When a gain peak (mostly the antisymmetric deformation of CH3 bonded to C) in the infrared difference spectrum (after less before, reacting groups only, field normal to the surface, 20 cm-1 line width) of the step O-H* + Hf(MeCp)2Me(OMe) → O-Hf(MeCp)Me(OMe)* + MeCpH on hydroxylated (101) face of α-cristobalite SiO2 with 4.9 OH nm⁻² present as single silanols (slab model with a cell area of 1.6 nm²) is calculated with r2SCAN+rVV10 (remark: not checked against measurements; the product may have lower forms), the IR intensity gain per cell, expressed as a single line of equal peak height is 5.7 km/mol.